| Compound | Symmetry | System | Theory | Remark | Result |
|---|---|---|---|---|---|
| Ag₂LiMgSc₈Zn₄ | No. 10 | - | WC | - | calculated band gap E_g 0.00 eV |
| LaY3Zn3Ga | R3m | - | PBEsol | - | bulk modulus 63 GPa |
| AlCu₁₁ | No. 189 | (10-10) slab, film 7.6 angstroms in thickness | HSEsol | doubtful | electronic density of states near the Fermi level (within about 0.2 eV) 0.271 states/eV per atom |
| Ag₂BiO₂S₂Sb | No. 74 | - | HSE06+D3 | - | density 7.864 g cm⁻³; mean distance to the closest neighbouring atom 2.443 angstrom; lattice constant a 5.461 angstrom; cell parameter along the b axis 5.487 angstrom; unit-cell parameter c 18.11 angstrom; average bond length from Bi to its 4 closest atoms 2.395 angstrom |
| CoNi₂Pt₂ | No. 160 | - | r²SCAN | - | lattice constant a 2.653 angstrom; unit-cell parameter c 31.88 angstrom |
| GeSc₂Sn₅ | No. 38 | - | PBEsol | doubtful: the cell and its end members may not have kept one structure | ΔE_mix vs. P63/mmc ScGe₃ and P63/mmc ScSn₃ 14.62 meV per atom |
| GeSc₂Te₄ | No. 119 | (100) slab, film 5.8 angstroms in thickness | rSCAN | - | calculated lowest direct bandgap 1.378 eV |
| HfS₂Se₂Ti | No. 156 | tellurium substituting for sulfur (site 2 of 4), sublattice concentration 1/12 | GAM | doubtful: it includes the strain energy of another functional's geometry | substitution energy E_sub 1.35 eV |
| Ga5PAs3Sb | Cm | (010) surface, 6.0 Å film | PET-OMAD-S+D3(BJ) (machine-learned potential) | - | surface energy σ 0.93 J m⁻² |
| AgAl₇Pt₅Ru₂ | No. 8 | - | PBEsol | - | electronic density of states near the Fermi level (within about 0.4 eV) 0.607 states/eV per atom |
| AgLa₃Pd₂ | No. 167 | (11-20) slab, film 11.5 angstroms in thickness | vdW-DF2 | - | calculated band gap E_g 0.00 eV |
| S₃Ti | No. 11 | rhodium substituting for sulfur (site 2 of 3), sublattice concentration 1/24 | optB88-vdW | - | net spin magnetic moment per cell 1.003 Bohr magnetons; largest atomic spin magnetic moment 0.542 Bohr magnetons |
| In₂Mg₆Pt | No. 157 | cadmium substituting for indium, sublattice concentration 1/12 | HSEsol | - | electronic density of states near the Fermi level (within about 0.4 eV) 0.307 states/eV per atom |
| Co₄PtRh₂ | No. 160 | - | PET-OMat-S (machine-learned potential) | - | bulk modulus 206 GPa |
| Ti2GeSi3 | Pmm2 | (110) surface, 4.5 Å film | r²SCAN | - | surface energy σ 1.24 J m⁻² |
| Sb₅Se₈ | No. 216 | tellurium substituting for selenium (3-fold site), sublattice concentration 1/32 | PBEsol | - | electronic density of states near the Fermi level (within about 0.4 eV) 0.257 states/eV per atom |
| 2H-SnS2 | P-3m1 | Mn substituting for Sn, 1 in 9 | rVV10 | - | net spin magnetic moment per cell 3 Bohr magnetons; largest atomic spin magnetic moment 2.881 Bohr magnetons |
| Cu₃Ti₄ | No. 191 | - | HSEsol | - | V/N 14.2 Å³/atom |
| Al₂CuPd | No. 123 | - | r²SCAN+SOC | - | electronic density of states near the Fermi level (within about 0.4 eV) 0.196 states/eV per atom |
| Mn3Al2B2 | Cmmm | - | PBEsol | doubtful | net spin moment 0.15 Bohr magnetons per atom |
| Li4HfTi3Rh4Pb4 | P-43m | - | EV93 | - | photon energy at which the absorption coefficient reaches 10 μm⁻¹ 1.423 eV; reflectivity at 589 nm 57.50 %; n at 589 nm 4.895; extinction coefficient k at 589 nm 3.365; n at 193 nm 1.262; extinction coefficient k at 193 nm 2.203 |
| Mn₅Nb₄Zr | No. 123 | (101) slab, film 11.9 angstroms in thickness | WC | - | electronic density of states near the Fermi level (within about 0.2 eV) 0.614 states/eV per atom; spin polarisation in the vicinity of the Fermi level -0.73 %; largest atomic spin magnetic moment 3.409 Bohr magnetons |
| Ir₂Pt₂Rh₃ | No. 2 | - | HISS | - | V/N 13.9 Å³/atom |
| AgPd₂Sc₄ | No. 166 | - | HSE06 | - | electronic density of states near the Fermi level (within about 0.2 eV) 0.597 states/eV per atom |
| CdCu₂GeS₂Te₂ | No. 5 | zinc substituting for cadmium, sublattice concentration 1/4 | HSE06 | - | calculated widest band gap in the vicinity of the Fermi level 1.126 eV; calculated energy gap between occupied and unoccupied states 1.126 eV |
| As₄La₂ScZr | No. 10 | neutral lanthanum on the scandium site, 32-atom supercell | PBEsol | - | electronic density of states near the Fermi level (within about 0.4 eV) 0.294 states/eV per atom |
| Cu2ZnGeTe4 | I-42m | Ta substituting for Zn, 1 in 4 | r²SCAN+rVV10 | - | substitution energy E_sub 2.04 eV |
| Bi₄SeY₅ | No. 87 | (100) slab, film 19.4 angstroms in thickness | HSE06 | doubtful: it includes the strain energy of another functional's geometry | surface energy σ 0.74 J m⁻² |
| GaAl3AsSb3 | P3m1 | (11-20) surface, 8.5 Å film | HSE06 | - | calculated lowest direct bandgap 1.968 eV |
| AuIn₂Sc₃ | No. 123 | zinc substituting for indium, sublattice concentration 1/8 | PBEsol | - | electronic density of states near the Fermi level (within about 0.4 eV) 0.835 states/eV per atom |
| HKNaP | No. 156 | - | PBEsol | - | lattice constant a 4.952 angstrom; unit-cell parameter c 4.208 angstrom; density 1.748 g cm⁻³; mean distance to the closest neighbouring atom 2.179 angstrom; nearest-neighbor distance averaged over P atoms 1.459 angstrom |
| BaCoGa4 | Pmma | neutral Ga-on-Co antisite, 24-atom cell, from the pure elements | r²SCAN | - | ΔE_f 0.51 eV |